Al-Y-O glass (cation ratio Al:Y = 82:18) was studied in r2SCAN+rVV10 (remark: a learned potential made the glass), where its harmonic heat capacity at 500 K equals 0.849 J g⁻¹ K⁻¹ and its harmonic heat capacity at 600 K equals 0.891 J g⁻¹ K⁻¹.